Calculated properties

InAgTe2 (P3m1, trigonal) by OFR2 → computed bandgap energy 0.00 eV; vs experiment: InAgTe2 (chalcopyrite, I-42d): band gap 0.95 eV